Within rev-vdW-DF2, a parallel bilayer of boron phosphide sliding from Ab Bc to Ab Ca stacking (sites lettered from the bottom, anions in capitals) (remark: not checked against measurements) is found to have an energy per unit length of a shear soliton (FK model) of 0.762 eV/nm, a tensile-type domain boundary energy (Frenkel-Kontorova) of 1.259 eV/nm and a tensile domain wall thickness in the FK model of 8.14 nm.
Within optB86b-vdW, an antiparallel bilayer of CaCl2 in the CdI2 structure undergoing interlayer sliding from AbC AcB to AbC BaC stacking (sites lettered from the bottom, anions in capitals) (remark: not checked against measurements) is found to have an energy per unit length of a shear soliton (FK model) of 0.447 eV/nm, a tensile-type domain boundary energy (Frenkel-Kontorova) of 0.700 eV/nm and a tensile domain wall thickness in the FK model of 4.39 nm.